formula	space group	case	theory	remark	result	experimental value
NbZnLiO4	P4122, #91	Ta_Nb defect, 1/4 substitution	DFT-PBEsol	-	computed widest band gap in the vicinity of the Fermi level 2.949 eV; computed energy separation between the highest filled and lowest empty states 2.949 eV	-
alpha-NaFeO2-type HfSrN2	-	Vac_Hf⁰ defect, supercell size: 28 atoms	DFT-PBEsol	doubtful: the moment doesn't fit the electron count, so bands are partly filled on this k-mesh	computed widest band gap in the vicinity of the Fermi level 0.916 eV; computed energy separation between the highest filled and lowest empty states 0.000 eV	-
In2Ge2O7	Fd-3m	Bi substituting for Ge, 1 in 8	HSEsol	-	computed widest band gap in the vicinity of the Fermi level 0.858 eV; computed energy separation between the highest filled and lowest empty states 0.492 eV; total magnetization of the cell 1 μ_B; maximum local spin moment 0.184 μ_B	undoped In2Ge2O7 (C2/m): band gap = 4.43 eV
CdZnNbVO7	P1	Al substituting for Cd, 1 in 4	B3LYP	doubtful	computed widest band gap in the vicinity of the Fermi level 2.546 eV	-
ZrHfBa2O6	P4/mmm, #123	-	AM05	-	computed widest band gap in the vicinity of the Fermi level 3.238 eV; computed energy separation between the highest filled and lowest empty states 3.238 eV	-
Mg2Br3I	P3m1	Cu substituting for Mg (next to 6 Br), 1 in 8	PBE+D3	doubtful: the moment doesn't fit the electron count, so bands are partly filled on this k-mesh	computed widest band gap in the vicinity of the Fermi level 3.541 eV; computed energy separation between the highest filled and lowest empty states 0.000 eV	-
SnP2O7	P-1, #2	N_O defect (site 5 of 7), 1/28 substitution	HSE03	doubtful	computed widest band gap in the vicinity of the Fermi level 2.844 eV	-
W2S3Se	Pmm2	-	GFN1-xTB (tight binding)	-	computed widest band gap in the vicinity of the Fermi level 1.579 eV; computed energy separation between the highest filled and lowest empty states 1.579 eV	-